Within rev-vdW-DF2, subsurface interstitial N under the Si-terminated NiSi2(111) surface (the most weakly bound atom of an adsorbed layer of 5.9 N atoms/nm² (3 per cell), with the others left on the surface, most stable site up to 2.58 Å deep) (remark: this method missed its lab check on pure metals; the layer reconstructs the surface, and other reconstructions may be lower) is found to have an energy with respect to surface-adsorbed N of -0.01 eV. interstitial N in the subsurface of Si-terminated tetragonal WSi2(112) (4 N adatoms per cell (4.8 nm⁻²), the most weakly bound one moved to its preferred subsurface site no deeper than 2.15 Å while the rest remain adsorbed) was studied in BEEF-vdW on rescaled rev-vdW-DF2 geometries (remark: the same calculation in rev-vdW-DF2 missed its lab check on pure metals), where its energy with respect to surface-adsorbed N equals 1.79 eV.